Computed values

When formation of cyclo[CCCH2CHCHCCH2CH]* and O* from cyclo[C(O)CCHCH2CCHCHCH2]* on the Rh(211) facet is calculated with r2SCAN+rVV10//rev-vdW-DF2 (remark: not checked against measurements; the slab's lower magnetic state isn't used), the reaction energy for separately adsorbed reactants and products is 0.00 eV.
When cyclo[C(C(CH)(CH3))CHCHC(CH2)CHCH]* + O* → cyclo[C(C(C)(CH3))CHCHC(CH2)CHCH]* + OH* on Ru(0001) is calculated with optB88-vdW//rev-vdW-DF2 (remark: not checked against measurements), the reaction energy for separately adsorbed reactants and products is 0.35 eV.
When formation of cyclo[C(CC)CHCHCHCH]* and H* from cyclo[C(CHC)CHCHCHCH]* on the Mo(110) facet is calculated with RPBE//rev-vdW-DF2 (remark: not checked against measurements), the reaction energy for separately adsorbed reactants and products is -0.15 eV.
We ran rev-vdW-DF2 on the reaction CH3CH(CH3)NC(CH3)NC(CH2)CH3* + O* → CH3CH(CH2)NC(CH3)NC(CH2)CH3* + OH* on Cu(111) (remark: not checked against measurements) and found that its reaction energy for separately adsorbed reactants and products is 0.14 eV.